Calculated properties

[TASK] Zn₃RhCa₃ (P1̄, no. 2), Ga substitutional on Zn (Ga_Zn) (3-fold site), 1/12 substitution: density of states within about 0.4 eV of the Fermi level = 0.511 states/eV per atom
[r²SCAN] RhCa₃Sr (R3̄m, no. 166), Cd substitutional on Ca (Cd_Ca), 1/21 substitution: density of states within about 0.4 eV of the Fermi level = 0.723 states/eV per atom
[rev-vdW-DF2] SnCa₂Ba (Cmcm, no. 63) (remark: doubtful: it includes the strain energy of another functional's geometry): energy of formation = -0.49 eV per atom
[N12-SX] Ga₂Ca₂O₅ (Ima2, no. 46): computed band gap = 4.15 eV
[r²SCAN] WMoSi3C5 (R3m): lattice constant a = 3.098 Å, lattice constant c = 41.02 Å
[HSE06] AuPtCa₄ (C2/c, no. 15): computed band gap = 0.00 eV
[HSE03] Mg₂Ba₃ (P4/mmm, no. 123), (1 0 1) surface plane, 4.2 Å slab: computed band gap = 0.00 eV
[r2SCAN+rVV10] BaSiP₂O₈ (C2/m, no. 12), Ge substitutional on Si (Ge_Si), 1/4 substitution (remark: doubtful: it includes the strain energy of another functional's geometry): substitution energy = 3.31 eV